First-principles data

Crystal & Space group & Method & Mean atomic volume [Å^3/atom] \\
\hline
B2C6Ca & No. 38 & r²SCAN & 11.4 \\